Computed values

crystal	system	functional	remark	coating-induced spin moment change of the ferromagnetic slab [μB per molecule]
clean Ni(111) single-crystal surface	ordered monolayer of the phosphonic acid C12H27O3P (R-PO(OH)2 → RPO3* + H2, R = dodecyl), 3.21 molecules per nm², 1 per cell	optB88-vdW on rev-vdW-DF2 geometries	not checked against measurements; uncertain by about 0.2 μB	0.4